{"compound": "Mn₅FeCo₆", "space_group": "Cmmm, No. 65", "method": "DFT (r2SCAN)", "E_form [eV per atom]": -0.2}
{"compound": "AuNi₂IO₆", "space_group": "R3, No. 146", "method": "hybrid DFT (HSE06)", "remark": "doubtful", "V/N [Å³/atom]": 12}
{"compound": "YRuPd", "space_group": "Imma", "method": "DFT (r2SCAN)", "V/N [Å³/atom]": 18}
{"compound": "V₅Si", "space_group": "Cmmm, No. 65", "method": "PET-MAD-S 1.6 (machine-learned potential)", "remark": "without LO-TO splitting", "maximum zone-center phonon frequency (no LO-TO splitting) [cm⁻¹]": 379}
{"compound": "Ba₄SbTe₂I", "space_group": "I4/mmm, No. 139", "method": "hybrid DFT (HSE06)", "computed lowest direct bandgap [eV]": 1.280, "m_h* (harmonic average over directions) [m_e]": 0.425}
{"compound": "FeCoSi", "space_group": "P63/mmc", "method": "PET-OMat-S (machine-learned potential)", "remark": "without LO-TO splitting", "maximum zone-center phonon frequency (no LO-TO splitting) [cm⁻¹]": 385}
{"compound": "CaHfCl6", "space_group": "R-3", "method": "DFT (LDA)", "arithmetic mean of the Voigt and Reuss shear moduli [GPa]": 14.95, "Young's modulus (Voigt–Reuss–Hill average) [GPa]": 38.89, "C11 [GPa]": 53.26, "C12 [GPa]": 19.64, "C13 [GPa]": 23.92}
{"compound": "Hf₂SnS₅Se", "space_group": "P3m1, No. 156", "system": "under biaxial strain of +3% in the (0001) plane", "method": "rev-vdW-DF2", "computed E_g [eV]": 0.7}
{"compound": "Mn₂Hg₂S₃Te", "space_group": "Pmmm, No. 47", "method": "DFT (r2SCAN)", "remark": "not the ground state", "net magnetic moment μ [μB/atom]": 1.2}
{"compound": "HfZrCr₆N₈", "space_group": "Fmmm, No. 69", "method": "DFT (r2SCAN)", "remark": "not the ground state", "mass per unit volume [g/cm³]": 7.288, "mean nearest-neighbour (NN) spacing [Å]": 2.107, "unit-cell parameter a [Å]": 6.116, "b [Å]": 8.614, "c lattice constant [Å]": 12.00, "mean Cr-site bond distance (CN = 6) [Å]": 2.134}
{"compound": "RbZn₂Cl₅", "space_group": "C2, No. 5", "method": "WC", "E_form [eV per atom]": -1.5}
{"compound": "Au2GaSn2", "space_group": "Cmc21", "method": "DFT (r2SCAN)", "DOS within ~0.2 eV of E_F [states/eV per atom]": 0.246}
{"compound": "MnCN2", "space_group": "P-6m2", "method": "HSEsol", "largest local spin magnetic moment μ_spin [Bohr magnetons]": 4.496}
{"compound": "TaGaO₂", "space_group": "R3̄m, No. 166", "method": "DFT (r2SCAN)", "computed E_g [eV]": 0.0}
{"compound": "SiHBr3", "space_group": "P63", "system": "at 2 GPa", "method": "DD-r2SCANH+SOC", "computed lowest direct bandgap [eV]": 7.402}
{"compound": "CsCl-type TiRu", "method": "DFT (r2SCAN)", "unit-cell parameter a [Å]": 3.070, "mass per unit volume [g/cm³]": 8.549, "mean nearest-neighbour (NN) spacing [Å]": 2.659, "min. Ru–1NN distance [Å]": 2.659, "maximum first-shell bond length around ruthenium [Å]": 2.659, "lab value": "a = 3.067 Å (B2)"}